Computed values

ωB97M-V//ωB97X-D3(BJ) gives the gas-phase dissociation Ti(OMe)3(OSiMe3)⁻ → Ti(OMe)3⁻ + OSiMe3 (remark: not checked against measurements) a dissociation energy at 0 K of 5.27 eV.

r2SCAN gives a substitutional lead impurity at the gallium site (Pb_Ga) in ordered Ga0.125Al0.875N (space group Cm, monoclinic) (ordered alloy) a distance from the Pb atom to its nearest neighbour, N (charge -1) of 2.26 Å and a displacement of the Pb atom from the lattice site (charge -1) of 0.12 Å.

r2SCAN-D4//ωB97X-D3(BJ) gives dissociative ionization of gaseous Y(CHMe2)Cl2 by electron impact, giving neutral YCl2, the 2-propyl cation and 2 outgoing electrons (remark: not checked against measurements) a thermochemical threshold energy at 0 K of 9.87 eV.

r2SCAN gives an In atom (bonded to 5 O; 3.18 Å from the defect) at an O vacancy with two H 2.1 and 4.1 Å away (charge +2; as one H on metal and a hydroxyl; the missing O was bonded to 1 In and 2 Ga; the metals nearest to the vacant site are Ga at 2.4 Å, In at 2.5 Å, Ga at 2.6 Å, In at 3.2 Å and In at 3.3 Å) in a-InGaZnO (In:Ga:Zn = 3:2:1) (remark: such values missed their lab check, which had only other elements; a learned potential made the glass) a quadrupole coupling C_Q of ¹¹⁵In of 113 MHz and a field-gradient asymmetry η of 0.71.